First-principles data

At the OFR2 level, ZrPd₂CoSi₄ in Pm (remark: doubtful: it includes the strain energy of another functional's geometry) shows a heat of formation of -0.50 eV atom⁻¹. At the WC level, MoTlF₆ in Fm-3m shows a heat of formation of -2.39 eV atom⁻¹. At the PET-MAD-S 1.6+D3(BJ) (machine-learned potential) level, H₃CdSI₃ in P1 shows a heat of formation of -0.46 eV atom⁻¹. At the MS-PBEl level, NbTi₃P₂ in I4mm shows a heat of formation of -0.98 eV atom⁻¹. At the hybrid DFT (HSE06) level, CaLaRu₄Ge₄ in P4/mmm shows a heat of formation of -0.72 eV atom⁻¹. According to hybrid DFT (HSE06), MgMnAu₂ in Fm-3m (remark: doubtful: it includes the strain energy of another functional's geometry) has a heat of formation of -0.46 eV atom⁻¹. According to r2SCAN+rVV10+SOC, SrPdAl₃ in I4mm has a heat of formation of -0.55 eV atom⁻¹. According to DFT (r2SCAN), AgSi2AsP2 in Cc has a heat of formation of -0.12 eV atom⁻¹. At the r2SCAN+D3(BJ) level, LaSiTe₃ in P-31m shows a heat of formation of -0.92 eV atom⁻¹. At the r2SCAN+D3(BJ) level, C18H10I2O2S2 in P21/c shows a heat of formation of -0.11 eV atom⁻¹. According to PET-OMat-S (machine-learned potential), Fe₄Co₃NiB₄ in Amm2 has a heat of formation of -0.27 eV atom⁻¹. According to DFT (r2SCAN), BaCu₂Si in R3m has a heat of formation of -0.26 eV atom⁻¹. According to DFT-PBEsol, Cs₃InBr₆ in Fm-3m has a heat of formation of -1.54 eV atom⁻¹. According to DFT (r2SCAN), CsNa₅As₂ in Immm has a heat of formation of -0.51 eV atom⁻¹. At the PET-OMAD-S (machine-learned potential) level, Sc₃BiS₂ in Immm shows a heat of formation of -1.50 eV atom⁻¹. At the TPSS level, InGaAl₈As₄Bi₆ in Pm (remark: doubtful: it includes the strain energy of another functional's geometry) shows a heat of formation of -0.03 eV atom⁻¹.